crystal	space group	system	functional	WF [eV]
zirconium tantalum nitride (Zr4TaN4)	I4/m	(001) face, 4.6-Å-thick slab	PBEsol	2.83